Computed values

LDA gives ZnSnSCl2 (space group No. 63) a hole eff. mass (directional harmonic avg.) of 1.436 m_e.
PBEsol predicts that LaYO3 (space group No. 12) has a hole eff. mass (directional harmonic avg.) of 1.928 m_e, a G_VRH of 47.14 GPa, a Hill-averaged Young's modulus of 126.4 GPa, an E_mix (ref. La2O3 and Y2O3, both P-3m1) of 25.10 meV/atom, a Hill-averaged Poisson ratio of 0.340 and a longitudinal sound velocity vl (polycrystalline) of 5.589 km/s.
r2SCAN predicts that Tl5Br4I (space group No. 139) has a hole eff. mass (directional harmonic avg.) of 0.395 m_e.
r2SCAN predicts that La4SeS3O4 (space group No. 8) (remark: doubtful) has a hole eff. mass (directional harmonic avg.) of 0.811 m_e.
r2SCAN+D3(BJ) gives MgHg2Te3 (space group No. 9) a hole eff. mass (directional harmonic avg.) of 0.167 m_e.
r2SCAN+D4 gives Ba2AuN (space group R3m) a hole eff. mass (directional harmonic avg.) of 1.113 m_e.
PBEsol gives alpha-Zn2SiO4 a hole eff. mass (directional harmonic avg.) of 2.951 m_e.
r2SCAN predicts that BaSrMgH6 (space group No. 156) has a hole eff. mass (directional harmonic avg.) of 1.001 m_e, a median optical transition energy of 6.480 eV and an E_mix (ref. Ba2MgH6 and Sr2MgH6, both P-3m1) of 11.02 meV/atom.